rhombohedral TlCuAgInCl$_{6}$ (R3, #146) was studied in DFT (LDA) (remark: doubtful: the cell and its end members may not have kept one structure), where its formation energy referenced to the R$\bar{3}$ phases of TlCu$_{2}$InCl$_{6}$ and TlAg$_{2}$InCl$_{6}$ equals 4.934 meV/atom.